DFT results

orthorhombic TiHfGe₂Si₂ in F222 / AM05 / theoretical bandgap energy 0.00 eV
FeYAsS in P4/nmm / PBEsol / theoretical bandgap energy 0.00 eV
monoclinic HgMg₅STe₃Se₂ in Cm / HSE06@PBE / theoretical bandgap energy 2.18 eV
(112̄0) trigonal Al₃As₂Sb surface in P3m1, film thickness 6.3 Å / HSE06@PBE / theoretical bandgap energy 0.75 eV